We ran MACE-MPA-0 (machine-learned potential) on Pt3PdGe2Si2 [Pm] (ε_biax = +2.4% in the (001) plane, all other strains zero) and found that its strain energy is 17.07 meV per atom and its mean in-plane stress (negative in compression) is 6.625 GPa.